Computed values

Formula & Space group & System & Theory & Result \\
\hline
AlB2-type ZrB2 & P6/mmm & -2.4% uniaxial strain along [1-100], other dimensions held & LAK & N(E) within ~0.2 eV of EF 0.093 states/eV per atom; E_strain 11.68 meV/atom; uniaxial tensile stress (negative in compression) -15.14 GPa \\
Ti2Au2C & R-3m, No. 166 & - & DFT (r2SCAN) & N(E) within ~0.2 eV of EF 0.420 states/eV per atom; direction-averaged Drude plasma frequency 2.216 eV; ħω_p,ab 2.075 eV; Drude plasma frequency for light polarized along c 2.474 eV; product of resistivity and electron mean free path, averaged over directions 29.97 10⁻¹⁶ Ω m²; ρ0λ within the basal plane 32.02 10⁻¹⁶ Ω m² \\